Simulation summary

With HSE06, we obtain for Pca2_1 ZrO2:(Y,Ga) with 6.25% Y and 6.25% Ga on the cation sublattice and 3.12% charge-compensating V_O on the O sublattice (stress-free, Zr28Y2Ga2O62 SQS supercell, one configuration) (remark: the polar phase is strongly distorted; linear only in small fields) a mean static permittivity (at fixed strain) of 29.6, a static permittivity along the long axis a (at fixed strain) of 20.5, a static permittivity along b (at fixed strain) of 26.9 and a static permittivity along the polar axis c (at fixed strain) of 41.4. With PBEsol, we obtain for the tetragonal polymorph of ZrO2 (P42/nmc) with 6.25% of its cation sites taken by Al and 6.25% by Ta (film constrained in plane to the (001) net of the polar phase, biaxially strained by 0%, own lowest-energy orientation, alloy modeled by one Zr28Al2Ta2O64 SQS) (remark: the same calculation in r2SCAN+rVV10 missed its lab check; the tetragonal cell is distorted, and is tetragonal only on average) a mean static permittivity (at fixed strain) of 42.3, a static permittivity normal to the film (at fixed strain, with its fourfold axis in the film's plane) of 51.6, a lowest principal static permittivity (at fixed strain) of 19.8, a middle principal static permittivity (at fixed strain) of 46.6 and a highest principal static permittivity (at fixed strain) of 60.4. With r2SCAN+rVV10, we obtain for Hf0.5Zr0.5O2 (polar orthorhombic, No. 29) doped with Y and Nb on 12.5% and 12.5% of the cation sites respectively (stress-free, Hf12Zr12Y4Nb4O64 SQS supercell, one configuration) a mean static permittivity (at fixed strain) of 25.4, a static permittivity along the long axis a (at fixed strain) of 21.8, a static permittivity along b (at fixed strain) of 27.4 and a static permittivity along the polar axis c (at fixed strain) of 27.0. Calculations on Hf-substituted perovskite SrTiO3 (1 Hf on Ti sites per 4 formula units) ((001)-oriented film clamped to a SrVO3 substrate lattice, P4 phase, pseudocubic axes with a ≤ b, monodomain at 0 K and fixed strain) with r2SCAN+rVV10 with PBEsol's Born charges and ε∞ (remark: this method missed its lab check; for one orientation of the dopants; the cell is polar, so this may be a frozen ferroelectric's response; omits the quantum motion that keeps real SrTiO3 non-polar) yield a mean static permittivity of 51.5, a static permittivity normal to the film of 39.8, a static permittivity along a of 57.4, a static permittivity along b of 57.4 and a static permittivity along c of 39.8. Calculations on P42/nmc-phase ZrO2 (tetragonal) (film constrained in plane to the (101) net of the polar phase, biaxially strained by +1%, in its own energetically favored orientation) with r2SCAN+rVV10 (remark: this method missed its lab check) yield a mean static permittivity (at fixed strain) of 50.3, a static permittivity normal to the film (at fixed strain, with its fourfold axis at about 45° to the film's normal) of 40.9, a lowest principal static permittivity (at fixed strain) of 17.9, a middle principal static permittivity (at fixed strain) of 65.3 and a highest principal static permittivity (at fixed strain) of 67.7. With r2SCAN+rVV10 with PBEsol's Born charges and ε∞, we obtain for a perovskite cell of 8 SrTiO3 units with co-substitution of 2 Sr by La and 2 Ti by Al (one quasi-random cell, stress-free, space group Amm2, pseudocubic axes a ≤ b ≤ c, single domain at 0 K and fixed strain) (remark: this method missed its lab check; a very soft mode makes the permittivity uncertain along one axis; functionals disagree on whether it's polar; omits the quantum motion that keeps real SrTiO3 non-polar) a mean static permittivity of 233, a static permittivity along a of 484, a static permittivity along b of 107 and a static permittivity along c of 107. With PBEsol, we obtain for P42/nmc ZrO2 with 12.5 cation% Ge layered plane by plane into adjacent cation planes normal to the polar phase's c-axis (Zr28Ge4O64 supercell, zero stress) (remark: the same calculation in r2SCAN+rVV10 missed its lab check) a mean static permittivity (at fixed strain) of 35.2, a lowest principal static permittivity (at fixed strain) of 20.9, a middle principal static permittivity (at fixed strain) of 41.5 and a highest principal static permittivity (at fixed strain) of 43.2. With r2SCAN, we obtain for polar orthorhombic Hf0.5Zr0.5O2 (space group 29) with cation-site Pb at 6.25% and compensating O vacancies on 3.12% of the O sublattice (stress-free, Hf15Zr15Pb2O62 SQS supercell, one configuration) a mean static permittivity (at fixed strain) of 24.6, a static permittivity along the long axis a (at fixed strain) of 22.3, a static permittivity along b (at fixed strain) of 25.2 and a static permittivity along the polar axis c (at fixed strain) of 26.4. Calculations on the tetragonal P42/nmc phase of ZrO2 with Y (6.25% of cation sites) and Ce (3.12% of cation sites), charge-balanced by vacancies on 1.56% of the O sublattice (stress-free, Zr29Y2CeO63 SQS supercell, one configuration) with r2SCAN+rVV10 (remark: this method missed its lab check) yield a mean static permittivity (at fixed strain) of 39.2, a lowest principal static permittivity (at fixed strain) of 22.3, a middle principal static permittivity (at fixed strain) of 44.4 and a highest principal static permittivity (at fixed strain) of 51.0. With r2SCAN+rVV10 with PBEsol's Born charges and ε∞, we obtain for Hf-substituted perovskite CaTiO3 (7 Hf on Ti sites per 8 formula units) (monodomain at 0 K and constant strain, one unstressed quasi-random configuration, SG P-1, pseudocubic lattice parameters a ≤ b ≤ c) (remark: this method missed its lab check; r2SCAN+rVV10 overestimates undoped CaTiO3's permittivity) a mean static permittivity of 38.3, a static permittivity along a of 47.2, a static permittivity along b of 34.1 and a static permittivity along c of 33.6. With LDA, we obtain for monoclinic (P21/c) ZrO2 with Be on 3.12% of the cation sites and compensating vacancies on 1.56% of the O sites (clamped to the polar phase's (111) plane at +2% biaxial strain, in its own lowest orientation, one quasi-random Zr31BeO63 cell) (remark: not checked against measurements) a mean static permittivity (at fixed strain) of 20.7, a static permittivity normal to the film (at fixed strain, with its long axis at about 55° to the film's normal, its twofold axis at about 55° to the film's normal and the normal within its obtuse angle) of 20.7, a mean optical permittivity of 5.38, a lowest principal static permittivity (at fixed strain) of 18.1, a middle principal static permittivity (at fixed strain) of 21.6 and a highest principal static permittivity (at fixed strain) of 22.3. Calculations on the perovskite modification of SrZrO3 (single-domain (001) film, +1% biaxial epitaxial strain, Pnma, apc ≤ bpc, at 0 K and constant strain) with PBEsol (remark: not checked against measurements) yield a mean static permittivity of 41.3, a static permittivity normal to the film of 38.0, a static permittivity along a of 42.9, a static permittivity along b of 42.9 and a static permittivity along c of 38.0. Calculations on polar orthorhombic (Pca21) Hf0.5Zr0.5O2 with Ba on 6.25% of the cation sites and compensating vacancies on 3.12% of the O sites ((001) film at -2% biaxial strain, one quasi-random Hf15Zr15Ba2O62 cell) with PBEsol (remark: not checked against measurements) yield a mean static permittivity (at fixed strain) of 23.2, a static permittivity normal to the film (at fixed strain) of 26.3, a mean optical permittivity of 5.29, a static permittivity along the long axis a (at fixed strain) of 20.6, a static permittivity along b (at fixed strain) of 22.8 and a static permittivity along the polar axis c (at fixed strain) of 26.3. Calculations on a SrTiO3–BaTiO3 perovskite superlattice with (111) orientation (1/1 cation-plane sequence, zero-stress R3m monodomain, pseudocubic convention a ≤ b ≤ c, fixed-strain response at 0 K) with LDA (remark: the same calculation in r2SCAN+rVV10 missed its lab check; functionals disagree over twofold along one direction; the cell is polar, so this may be a frozen ferroelectric's response; omits the quantum motion that keeps real SrTiO3 non-polar) yield a mean static permittivity of 252, a static permittivity normal to the layers of 141, a static permittivity along a of 252, a static permittivity along b of 252 and a static permittivity along c of 252. With PBEsol, we obtain for a superlattice built from repeated rutile TiO2/HfO2 (001) bilayers (7 and 1 cation planes in turn, stress-free, space group Pmna, the ideal rutile cell's axes a ≤ b, single domain at 0 K and fixed strain) (remark: the same calculation in r2SCAN+rVV10 missed its lab check; undoped rutile TiO2 comes out much too soft) a mean static permittivity of 222, a static permittivity normal to the layers of 338, a static permittivity along a of 164, a static permittivity along b of 164 and a static permittivity along c of 338. Calculations on layer-doped t-HfO2 (P42/nmc, Sr cation fraction 6.25%, adjacent cation planes parallel to the polar phase's ac plane filled in succession, charge compensated by vacancies on 3.12% of the O sublattice) (Hf30Sr2O62 supercell, zero stress) with HSE06 (remark: the same calculation in r2SCAN+rVV10 missed its lab check; the tetragonal cell is distorted, and is tetragonal only on average) yield a mean static permittivity (at fixed strain) of 29.1, a lowest principal static permittivity (at fixed strain) of 24.1, a middle principal static permittivity (at fixed strain) of 25.7 and a highest principal static permittivity (at fixed strain) of 37.6. With PBEsol, we obtain for polar orthorhombic (Pca21) Hf0.5Zr0.5O2 with Ga on 6.25% of the cation sites and compensating vacancies on 1.56% of the O sites ((001) film at -1% biaxial strain, one quasi-random Hf15Zr15Ga2O63 cell) (remark: not checked against measurements) a mean static permittivity (at fixed strain) of 25.0, a static permittivity normal to the film (at fixed strain) of 28.8, a mean optical permittivity of 5.27, a static permittivity along the long axis a (at fixed strain) of 20.9, a static permittivity along b (at fixed strain) of 25.5 and a static permittivity along the polar axis c (at fixed strain) of 28.8. With r2SCAN, we obtain for ZrO2:B (12.5 cat%) in the monoclinic P21/c phase with compensating V_O on 3.12% of sites (stress-free, Zr28B4O62 SQS supercell, one configuration) a mean static permittivity (at fixed strain) of 17.8, a lowest principal static permittivity (at fixed strain) of 15.6, a middle principal static permittivity (at fixed strain) of 18.3 and a highest principal static permittivity (at fixed strain) of 19.6. Calculations on titanium-doped ZrO2, monoclinic P21/c polymorph, 6.25% cation-site doping (film constrained in plane to the (001) net of the polar phase, biaxially strained by -3%, own lowest-energy orientation, alloy modeled by one Zr30Ti2O64 SQS) with r2SCAN+rVV10 (remark: not checked against measurements) yield a mean static permittivity (at fixed strain) of 19.7, a static permittivity normal to the film (at fixed strain, with its long axis along the film's normal and its twofold axis in the film's plane) of 16.5, a mean optical permittivity of 5.04, a lowest principal static permittivity (at fixed strain) of 16.2, a middle principal static permittivity (at fixed strain) of 20.9 and a highest principal static permittivity (at fixed strain) of 22.1. Calculations on polar orthorhombic Hf0.5Zr0.5O2 (space group 29) with cation-site Mg at 3.12% and compensating O vacancies on 1.56% of the O sublattice ((111) film, equibiaxial strain -3%, one SQS realization, cell contents Zr16Hf15MgO63) with r2SCAN (remark: not checked against measurements) yield a mean static permittivity (at fixed strain) of 22.8, a static permittivity normal to the film (at fixed strain) of 24.9, a mean optical permittivity of 4.81, a static permittivity along the long axis a (at fixed strain) of 19.0, a static permittivity along b (at fixed strain) of 23.2 and a static permittivity along the polar axis c (at fixed strain) of 26.2. Calculations on polar orthorhombic ZrO2 (space group 29) with cation-site In at 12.5% and compensating O vacancies on 3.12% of the O sublattice (stress-free, Zr28In4O62 SQS supercell, one configuration) with PBEsol yield a mean static permittivity (at fixed strain) of 26.5, a static permittivity along the long axis a (at fixed strain) of 22.4, a static permittivity along b (at fixed strain) of 26.6 and a static permittivity along the polar axis c (at fixed strain) of 30.6. Calculations on tetragonal P42/nmc HfO2 with Lu substituting 12.5% of the cation sites and charge-compensating vacancies on 3.12% of the O sites (stress-free, Hf28Lu4O62 SQS supercell, one configuration) with PBEsol (remark: the same calculation in r2SCAN+rVV10 missed its lab check; the tetragonal cell is distorted, and is tetragonal only on average) yield a mean static permittivity (at fixed strain) of 39.3, a lowest principal static permittivity (at fixed strain) of 23.4, a middle principal static permittivity (at fixed strain) of 37.1 and a highest principal static permittivity (at fixed strain) of 57.3. With PBEsol, we obtain for t-phase (P42/nmc) Hf0.5Zr0.5O2 with Sc dopants on 6.25% of cation sites and both compensating (1.56%) and uncompensated (3.12%) vacancies on the O sublattice (stress-free, Hf15Zr15Sc2O61 SQS supercell, one configuration) (remark: the same calculation in r2SCAN+rVV10 missed its lab check; the tetragonal cell is distorted, and is tetragonal only on average) a mean static permittivity (at fixed strain) of 42.6, a lowest principal static permittivity (at fixed strain) of 21.1, a middle principal static permittivity (at fixed strain) of 50.2 and a highest principal static permittivity (at fixed strain) of 56.5. Calculations on Ba-substituted perovskite SrTiO3 (3 Ba on Sr sites per 4 formula units) (lowest arrangement found, (111) film clamped to the lattice of SrRuO3, space group Pm, pseudocubic axes a ≤ b ≤ c, single domain at 0 K and fixed strain) with r2SCAN+rVV10 with PBEsol's Born charges and ε∞ (remark: this method missed its lab check; functionals disagree over twofold along one direction; for one orientation of the dopants; the cell is polar, so this may be a frozen ferroelectric's response; omits the quantum motion that keeps real SrTiO3 non-polar) yield a mean static permittivity of 86.9, a static permittivity normal to the film of 63.5, a static permittivity along a of 89.8, a static permittivity along b of 85.5 and a static permittivity along c of 85.5. With LDA, we obtain for Ruddlesden-Popper Ba2ZrO4 ((001) film at 0% biaxial strain, space group P42/ncm, the ideal Ruddlesden-Popper cell's axes a ≤ b, single domain at 0 K and fixed strain) (remark: not checked against measurements; functionals give different space groups) a mean static permittivity of 36.2, a static permittivity normal to the film of 19.8, a static permittivity along a of 44.4, a static permittivity along b of 44.4 and a static permittivity along c of 19.8. With PBEsol, we obtain for m-phase ZrO2 (P21/c) containing yttrium at 3.12% and vanadium at 3.12% of all cations (stress-free, Zr30YVO64 SQS supercell, one configuration) a mean static permittivity (at fixed strain) of 22.1, a lowest principal static permittivity (at fixed strain) of 17.6, a middle principal static permittivity (at fixed strain) of 23.2 and a highest principal static permittivity (at fixed strain) of 25.6. With LDA, we obtain for tetragonal (P42/nmc) HfO2 with Si on 3.12% of the cation sites and Ti on 3.12% of the cation sites (stress-free, one quasi-random Hf30SiTiO64 cell) (remark: the same calculation in r2SCAN+rVV10 missed its lab check; the tetragonal cell is distorted, and is tetragonal only on average) a mean static permittivity (at fixed strain) of 34.8, a lowest principal static permittivity (at fixed strain) of 20.7, a middle principal static permittivity (at fixed strain) of 38.6 and a highest principal static permittivity (at fixed strain) of 45.2. With LDA, we obtain for monoclinic (P21/c) HfO2 with Al on 6.25% of the cation sites and compensating vacancies on 1.56% of the O sites (clamped to the polar phase's (111) plane at 0% biaxial strain, in its own lowest orientation, one quasi-random Hf30Al2O63 cell) (remark: not checked against measurements; the monoclinic phase is strongly distorted) a mean static permittivity (at fixed strain) of 28.5, a static permittivity normal to the film (at fixed strain, with its long axis at about 55° to the film's normal, its twofold axis at about 55° to the film's normal and the normal within its acute angle) of 30.2, a mean optical permittivity of 4.89, a lowest principal static permittivity (at fixed strain) of 17.1, a middle principal static permittivity (at fixed strain) of 25.5 and a highest principal static permittivity (at fixed strain) of 42.8. Calculations on polar orthorhombic (Pca21) HfO2 with Ba on 3.12% of the cation sites and compensating vacancies on 1.56% of the O sites ((001) film at -1% biaxial strain, one quasi-random Hf31BaO63 cell) with r2SCAN (remark: not checked against measurements) yield a mean static permittivity (at fixed strain) of 21.0, a static permittivity normal to the film (at fixed strain) of 22.3, a mean optical permittivity of 4.70, a static permittivity along the long axis a (at fixed strain) of 19.0, a static permittivity along b (at fixed strain) of 21.8 and a static permittivity along the polar axis c (at fixed strain) of 22.3. Calculations on polar orthorhombic (Pca21) ZrO2 with Y on 12.5% of the cation sites and compensating vacancies on 3.12% of the O sites (stress-free, one quasi-random Zr28Y4O62 cell) with HSE06 (remark: a more distorted form of the stress-free polar phase is lower) yield a mean static permittivity (at fixed strain) of 25.0, a mean optical permittivity of 4.50, a static permittivity along the long axis a (at fixed strain) of 20.4, a static permittivity along b (at fixed strain) of 25.1 and a static permittivity along the polar axis c (at fixed strain) of 29.6. With HSE06, we obtain for Pca2₁ ZrO2 with 3.12% Si on the cation sites (stress-free, Zr31SiO64 SQS supercell, one configuration) a mean static permittivity (at fixed strain) of 25.6, a static permittivity along the long axis a (at fixed strain) of 20.7, a static permittivity along b (at fixed strain) of 27.8 and a static permittivity along the polar axis c (at fixed strain) of 28.4. Calculations on tetragonal (P42/nmc) ZrO2 with Fe on 12.5% of the cation sites and compensating vacancies on 3.12% of the O sites (stress-free, one quasi-random Zr28Fe4O62 cell) with LDA (remark: the same calculation in r2SCAN+rVV10 missed its lab check; the tetragonal cell is distorted, and is tetragonal only on average; the gap is narrow, which makes responses unsure) yield a mean static permittivity (at fixed strain) of 29.5, a lowest principal static permittivity (at fixed strain) of 25.4, a middle principal static permittivity (at fixed strain) of 29.6 and a highest principal static permittivity (at fixed strain) of 33.5.